Simulation summary

Crystal & Space group & Case & Theory & ¹⁷O hyperfine coupling (A_xx + A_yy + A_zz)/3 [MHz] & ¹⁷O anisotropic hfi parameter (A∥ − a)/2 [MHz] & Voronoi atomic spin population ρ [electrons] & Integrated s spin density inside the atomic PAW sphere [electrons] & l = 1 component of the spin population in the atom's PAW sphere [electrons] \\
\hline
cubic Y2O3 & Ia-3, cubic & Ca-on-Y substitution adjacent to a Hf-on-Y substitution, charge +1, spin 1/2, on the Y site with 6 O at a mean 2.28 Å and the Y site with 6 O at a mean 2.28 Å, about C1 symmetry, nucleus: O with 4 Y at 2.25 to 2.33 Å, 2.85 Å from the atom with the most spin & HSE06 & -6.96 & -10.1 & 0.058 & 0.001 & 0.053 \\